Computed values

Crystal & Space group & System & Functional & Conduction-band effective mass [m0] \\
\hline
Na3OCl & Pm-3m & +2% biaxial strain in the (111) plane, other dimensions held & TASK & 0.46 \\